Calculated properties

[one-shot HSE06 on r²SCAN+rVV10 orbitals and geometries] a free-standing (210) film of 2 cation layers cut from brookite (Pbca) TiO2, indexed on a 9.2 × 5.4 × 5.1 Å cell, bare (remark: not checked against measurements; these methods wrongly put other TiO2 phases below rutile): ΔE vs. bulk rutile (P42/mnm) = 327.1 meV per cation, total energy of the uncleaved crystal relative to that of bulk rutile (space group P42/mnm) = -42.7 meV per cation